AMSET (on r2SCAN's bands) run on tetragonal MgZn₃Se₄ [I4̄2m, #121] finished: mobility of electrons in the cell = 335.9 cm²/(V s), mobility of holes in the cell = 26.9 cm²/(V s)
AMSET (on r2SCAN's bands) run on LiInSe2 [R-3m] finished: mobility of electrons in the cell = 48.5 cm²/(V s), mobility of holes in the cell = 13.4 cm²/(V s)
AMSET (on r2SCAN's bands) run on BaCu2S2 [I4/mmm] finished: mobility of electrons in the cell = 59.7 cm²/(V s), mobility of holes in the cell = 5.5 cm²/(V s)
AMSET (on r2SCAN's bands) run on tetragonal Zn₄SbAsI₂ [I4̄, #82], light: lamp, lifetime: 1, gap: HSE06, bands: semilocal finished: mobility of electrons in the cell = 187.7 cm²/(V s), mobility of holes in the cell = 18.7 cm²/(V s)
AMSET (on r2SCAN's bands) run on trigonal Ga₇Al₄As₁₁ [P3m1, #156] finished: mobility of electrons in the cell = 3192.8 cm²/(V s), mobility of holes in the cell = 225.1 cm²/(V s)
AMSET (on r2SCAN's bands) run on orthorhombic MgZn₂Se₃ [Imm2, #44], light: 450, lifetime: 1, gap: G0W0, bands: semilocal finished: mobility of electrons in the cell = 296.2 cm²/(V s), mobility of holes in the cell = 31.1 cm²/(V s)
AMSET (on r2SCAN's bands) run on tetragonal CdBeSe₂ [I4̄2d, #122], light: 450, lifetime: 1, gap: HSE06, bands: semilocal finished: mobility of electrons in the cell = 217.7 cm²/(V s), mobility of holes in the cell = 33.5 cm²/(V s)
AMSET (on r2SCAN's bands) run on monoclinic Ga₅As₃P₂ [C2, #5] finished: mobility of electrons in the cell = 4159.2 cm²/(V s), mobility of holes in the cell = 341.9 cm²/(V s)
AMSET (on r2SCAN's bands) run on tetragonal CuMg₂InSe₄ [I4̄2m, #121], light: 638, lifetime: 1, gap: HSE06, bands: semilocal finished: mobility of electrons in the cell = 381.7 cm²/(V s), mobility of holes in the cell = 12.7 cm²/(V s)
AMSET (on r2SCAN's bands) run on tetragonal LiCd₂InTe₄ [I4̄, #82] finished: mobility of electrons in the cell = 277.6 cm²/(V s), mobility of holes in the cell = 35.6 cm²/(V s)
AMSET (on r2SCAN's bands) run on orthorhombic PtI₂Br₂ [Cmmm, #65] finished: mobility of electrons in the cell = 259.2 cm²/(V s), mobility of holes in the cell = 40.0 cm²/(V s)
AMSET (on r2SCAN's bands) run on monoclinic LiAgAl₂Te₄ [Pc, #7] finished: mobility of electrons in the cell = 56.2 cm²/(V s), mobility of holes in the cell = 64.0 cm²/(V s)
AMSET (on r2SCAN's bands) run on monoclinic HgZn₃Se₃S [Cm, #8], light: lamp, lifetime: 1, gap: HSE06, bands: semilocal finished: mobility of electrons in the cell = 362.5 cm²/(V s), mobility of holes in the cell = 33.2 cm²/(V s)
AMSET (on r2SCAN's bands) run on cubic Ca₂AsI [Fd3̄m, #227], light: 450, lifetime: 1, gap: HSE06, bands: semilocal finished: mobility of electrons in the cell = 27.3 cm²/(V s), mobility of holes in the cell = 7.4 cm²/(V s)
AMSET (on r2SCAN's bands) run on orthorhombic In₃Te₄Br [Pna2₁, #33] finished: mobility of electrons in the cell = 126.6 cm²/(V s), mobility of holes in the cell = 10.2 cm²/(V s)
AMSET (on r2SCAN's bands) run on monoclinic HgZn₄Se₅ [C2, #5] finished: mobility of electrons in the cell = 370.3 cm²/(V s), mobility of holes in the cell = 22.4 cm²/(V s)